At the r2SCAN+rVV10 level, RbIn₂Te₄ in P1̄, No. 2 shows a mean surface energy of the equilibrium morphology of 0.20 J/m2, an area fraction of the dominant facet family in the Wulff shape of 26 %, a degree of flatness of the equilibrium particle shape of 1.21, an equilibrium crystal shape (ECS) elongation of 2.06, a particle sphericity from the Wulff construction of 0.84 and an energy of formation for a particle 5 nanometres in size of -0.511 eV/atom.